Calculated properties

Crystal; System; Method; Remark; Transition-state energy referenced to the vapor-phase reactant [eV]
surface reaction H₂O₂(ads) → 2 OH(ads) on Ir(111) with 1.9 preadsorbed Cp ligands per nm²; 1.61 nm² of surface per periodic cell; rev-vdW-DF2; "this method missed its lab check on clean surfaces' barriers; the layer has a lower arrangement that the search missed; any barrier to entering the layer is left out"; -0.65